First-principles data

the gas-phase reaction ZnMe(StBu) → ZnMe(SH) + Me2C=CH2 by transition-state theory on r2SCAN-D4//PBE0-D3(BJ) (remark: not checked against measurements) => log10 of the high-pressure-limit rate constant in s⁻¹ at 200 °C -7.7, log10 of the high-pressure-limit rate constant in s⁻¹ at 300 °C -3.8, log10 of the high-pressure-limit rate constant in s⁻¹ at 400 °C -1.1
gas-phase reaction P(OEt)3 → PH(OEt)2 + MeCHO by transition-state theory on r2SCAN-D4//PBE0-D3(BJ) (remark: not checked against measurements) => log10 of the high-pressure-limit rate constant in s⁻¹ at 200 °C -13.5, log10 of the high-pressure-limit rate constant in s⁻¹ at 300 °C -8.9, log10 of the high-pressure-limit rate constant in s⁻¹ at 400 °C -5.6
gas-phase reaction GaMe2(NHEt) → GaHMe2 + HN=CHMe by transition-state theory on PBE0-D3(BJ) (remark: not checked against measurements; the saddle lies below the separated products) => log10 of the high-pressure-limit rate constant in s⁻¹ at 200 °C -3.5, log10 of the high-pressure-limit rate constant in s⁻¹ at 300 °C -0.6, log10 of the high-pressure-limit rate constant in s⁻¹ at 400 °C 1.4
gas-phase reaction SiH3(iBu) → SiH2 + isobutane by transition-state theory on CCSD(T)//PBE0-D3(BJ) (remark: not checked against measurements) => log10 of the high-pressure-limit rate constant in s⁻¹ at 200 °C -18.5, log10 of the high-pressure-limit rate constant in s⁻¹ at 300 °C -12.9, log10 of the high-pressure-limit rate constant in s⁻¹ at 400 °C -9.0
gas-phase reaction PH2Cl → PH + HCl by transition-state theory on ωB97M(2)//ωB97M-V (remark: not checked against measurements; the products need a change of spin) => log10 of the high-pressure-limit rate constant in s⁻¹ at 200 °C -18.0, log10 of the high-pressure-limit rate constant in s⁻¹ at 300 °C -12.3, log10 of the high-pressure-limit rate constant in s⁻¹ at 400 °C -8.3
gas-phase reaction As(OEt)3 → As(OH)(OEt)2 + C2H4 by transition-state theory on PBE0-D3(BJ) (remark: not checked against measurements) => log10 of the high-pressure-limit rate constant in s⁻¹ at 200 °C -14.1, log10 of the high-pressure-limit rate constant in s⁻¹ at 300 °C -9.3, log10 of the high-pressure-limit rate constant in s⁻¹ at 400 °C -5.9
gas-phase reaction GeH3(NH2) → GeH2 + NH3 by transition-state theory on ωB97M-V//PBE0-D3(BJ) (remark: not checked against measurements) => log10 of the high-pressure-limit rate constant in s⁻¹ at 200 °C -13.2, log10 of the high-pressure-limit rate constant in s⁻¹ at 300 °C -8.5, log10 of the high-pressure-limit rate constant in s⁻¹ at 400 °C -5.2
gas-phase reaction GaCl2(NiPr2) → GaCl2(NHiPr) + propene by transition-state theory on ωB97M(2)//PBE0-D3(BJ) (remark: not checked against measurements) => log10 of the high-pressure-limit rate constant in s⁻¹ at 200 °C -19.4, log10 of the high-pressure-limit rate constant in s⁻¹ at 300 °C -13.6, log10 of the high-pressure-limit rate constant in s⁻¹ at 400 °C -9.5
gas-phase reaction BiH2(OH) → BiH + H2O by transition-state theory on ωB97M-V//PBE0-D3(BJ) (remark: not checked against measurements; the products need a change of spin) => log10 of the high-pressure-limit rate constant in s⁻¹ at 200 °C -4.4, log10 of the high-pressure-limit rate constant in s⁻¹ at 300 °C -1.3, log10 of the high-pressure-limit rate constant in s⁻¹ at 400 °C 0.9
the gas-phase reaction Ta(NtBu)(NEt2)3 → Ta(NtBu)(NHEt)(NEt2)2 + C2H4 by transition-state theory on PBE0-D3(BJ) (remark: not checked against measurements) => log10 of the high-pressure-limit rate constant in s⁻¹ at 200 °C -17.0, log10 of the high-pressure-limit rate constant in s⁻¹ at 300 °C -11.7, log10 of the high-pressure-limit rate constant in s⁻¹ at 400 °C -7.9
gas-phase reaction InH2(NEt2) → InH2(NHEt) + C2H4 by transition-state theory on ωB97M-V//PBE0-D3(BJ) (remark: not checked against measurements) => log10 of the high-pressure-limit rate constant in s⁻¹ at 200 °C -17.1, log10 of the high-pressure-limit rate constant in s⁻¹ at 300 °C -11.7, log10 of the high-pressure-limit rate constant in s⁻¹ at 400 °C -8.0
gas-phase reaction Ge(iPr)Cl3 → GeHCl3 + propene by transition-state theory on ωB97M-V//PBE0-D3(BJ) (remark: not checked against measurements) => log10 of the high-pressure-limit rate constant in s⁻¹ at 200 °C -27.0, log10 of the high-pressure-limit rate constant in s⁻¹ at 300 °C -19.9, log10 of the high-pressure-limit rate constant in s⁻¹ at 400 °C -15.0
gas-phase reaction SnH3(NEt2) → SnH3(NHEt) + C2H4 by transition-state theory on ωB97M(2)//PBE0-D3(BJ) (remark: not checked against measurements) => log10 of the high-pressure-limit rate constant in s⁻¹ at 200 °C -15.8, log10 of the high-pressure-limit rate constant in s⁻¹ at 300 °C -10.7, log10 of the high-pressure-limit rate constant in s⁻¹ at 400 °C -7.1
gas-phase reaction GeMe3(NEt2) → GeHMe3 + EtN=CHMe by transition-state theory on ωB97M-V//PBE0-D3(BJ) (remark: not checked against measurements) => log10 of the high-pressure-limit rate constant in s⁻¹ at 200 °C -21.5, log10 of the high-pressure-limit rate constant in s⁻¹ at 300 °C -15.4, log10 of the high-pressure-limit rate constant in s⁻¹ at 400 °C -11.1
the gas-phase reaction Sn(iBu)4 → SnH(iBu)3 + Me2C=CH2 by transition-state theory on ωB97M-V//PBE0-D3(BJ) (remark: not checked against measurements) => log10 of the high-pressure-limit rate constant in s⁻¹ at 200 °C -19.5, log10 of the high-pressure-limit rate constant in s⁻¹ at 300 °C -13.7, log10 of the high-pressure-limit rate constant in s⁻¹ at 400 °C -9.6
gas-phase reaction MoO2HCl → MoO2 + HCl by transition-state theory on ωB97M-V//PBE0-D3(BJ) (remark: not checked against measurements; the saddle lies below the separated products; spin-contaminated; the products need a change of spin) => log10 of the high-pressure-limit rate constant in s⁻¹ at 200 °C -15.5, log10 of the high-pressure-limit rate constant in s⁻¹ at 300 °C -9.8, log10 of the high-pressure-limit rate constant in s⁻¹ at 400 °C -5.8
gas-phase reaction Cd(NEtMe)2 → CdH(NEtMe) + MeN=CHMe by transition-state theory on ωB97M(2)//PBE0-D3(BJ) (remark: not checked against measurements) => log10 of the high-pressure-limit rate constant in s⁻¹ at 200 °C -6.2, log10 of the high-pressure-limit rate constant in s⁻¹ at 300 °C -2.8, log10 of the high-pressure-limit rate constant in s⁻¹ at 400 °C -0.4
gas-phase reaction TaCl4(OEt) → TaHCl4 + MeCHO by transition-state theory on PBE0-D3(BJ) (remark: not checked against measurements; the saddle lies below the separated products) => log10 of the high-pressure-limit rate constant in s⁻¹ at 200 °C -7.7, log10 of the high-pressure-limit rate constant in s⁻¹ at 300 °C -4.0, log10 of the high-pressure-limit rate constant in s⁻¹ at 400 °C -1.4
the gas-phase reaction GaH2(NEtMe) → GaH3 + MeN=CHMe by transition-state theory on CCSD(T)//PBE0-D3(BJ) (remark: not checked against measurements) => log10 of the high-pressure-limit rate constant in s⁻¹ at 200 °C -3.6, log10 of the high-pressure-limit rate constant in s⁻¹ at 300 °C -0.7, log10 of the high-pressure-limit rate constant in s⁻¹ at 400 °C 1.4
gas-phase reaction La(OtBu)3 → La(OH)(OtBu)2 + Me2C=CH2 by transition-state theory on ωB97M-V//PBE0-D3(BJ) (remark: not checked against measurements) => log10 of the high-pressure-limit rate constant in s⁻¹ at 200 °C -16.6, log10 of the high-pressure-limit rate constant in s⁻¹ at 300 °C -11.3, log10 of the high-pressure-limit rate constant in s⁻¹ at 400 °C -7.6
the gas-phase reaction Mo(NtBu)2(StBu)2 → Mo(NtBu)2(SH)(StBu) + Me2C=CH2 by transition-state theory on r2SCAN-D4//ωB97M-V (remark: not checked against measurements) => log10 of the high-pressure-limit rate constant in s⁻¹ at 200 °C -5.2, log10 of the high-pressure-limit rate constant in s⁻¹ at 300 °C -1.7, log10 of the high-pressure-limit rate constant in s⁻¹ at 400 °C 0.7
gas-phase reaction B(tBu)3 → BH(tBu)2 + Me2C=CH2 by transition-state theory on ωB97M-V//PBE0-D3(BJ) (remark: not checked against measurements) => log10 of the high-pressure-limit rate constant in s⁻¹ at 200 °C -1.1, log10 of the high-pressure-limit rate constant in s⁻¹ at 300 °C 1.4, log10 of the high-pressure-limit rate constant in s⁻¹ at 400 °C 3.2
gas-phase reaction SnH3(NEt2) → SnH2 + HNEt2 by transition-state theory on ωB97M(2)//PBE0-D3(BJ) (remark: not checked against measurements) => log10 of the high-pressure-limit rate constant in s⁻¹ at 200 °C -7.6, log10 of the high-pressure-limit rate constant in s⁻¹ at 300 °C -4.0, log10 of the high-pressure-limit rate constant in s⁻¹ at 400 °C -1.4
gas-phase reaction Zn(vinyl)Cl → ZnHCl + C2H2 by transition-state theory on PBE0-D3(BJ) (remark: not checked against measurements) => log10 of the high-pressure-limit rate constant in s⁻¹ at 200 °C -15.5, log10 of the high-pressure-limit rate constant in s⁻¹ at 300 °C -10.4, log10 of the high-pressure-limit rate constant in s⁻¹ at 400 °C -6.8